Sc3Ga5O12 in #4 was studied in r2SCAN, where its magnetic moment per atom equals 0.00 Bohr magnetons per atom.